First-principles data

cesium indium bismuth hydride (CsInBiH) (No. 156)
functional: HSE06
theoretical bandgap: 0.42 eV

CoPd₂Ge₅Sb₃ (No. 1)
functional: r2SCAN
remark: doubtful: the cell and its end members may not have kept one structure
energy of mixing ΔE_mix (reference states: CoPd₂Sb₈ and CoPd₂Ge₈, both in space group P-1): 41.63 meV per atom